Computed values

rSCAN gives Mg3CdTe4 [P-43m] a volume of 34.1 Å³/atom.